LDA predicts that Na2LiBiO4 [Fmmm, orthorhombic] (remark: doubtful: it includes the strain energy of another functional's geometry) has an energy of mixing from Li3BiO4 and Na3BiO4 in the I4/mmm structure of 32.85 meV/atom.